Simulation summary

Compound, Space group, Theory, G_Hill [GPa], Polycrystalline Young's modulus (Hill) [GPa], Elastic constant C11 [GPa], Elastic constant C12 [GPa], Elastic constant C13 [GPa], Elastic constant C33 [GPa]
BiNbLi2O6, R-3, MACE-MPA-0+D3(BJ) (machine-learned potential), 69.18, 175.6, 219.3, 69.95, 91.09, 196.7